Co2GeSi (space group C2/m) by PBE => volume 13 Å³ per atom
TiGeO4 (space group I4_1/a) by SevenNet-0 (machine-learned potential) => volume 10 Å³ per atom
Ni4AgCuIn2 (space group Pm) by SevenNet-0 (machine-learned potential) => volume 14 Å³ per atom
Hg2CdTe3 (space group C2) by PBEsol => volume 30 Å³ per atom
ordered GaTe0.5Se0.5 (space group P-3m1) by r2SCAN+D3(BJ) => volume 27 Å³ per atom
V2TaNbO8 (space group Pm) by PBE => volume 11 Å³ per atom
TiSnSe4O12 (space group P-1) by MACE-MPA-0 (machine-learned potential) => volume 16 Å³ per atom
GeSSe (space group P3m1) by CHGNet 0.3.0+D3(BJ) (machine-learned potential) => volume 20 Å³ per atom
ordered Mg0.25Cd0.5Zn0.25O (space group Amm2) by PBE+D3(BJ) => volume 15 Å³ per atom
MoW2Se3Te3 (space group Cm) by PBE+D3(BJ) => volume 22 Å³ per atom
Ba3LaAs2 (space group Immm) by r2SCAN => volume 36 Å³ per atom
RuCoAl2 (space group P2_1) by MACE-MPA-0 (machine-learned potential) => volume 13 Å³ per atom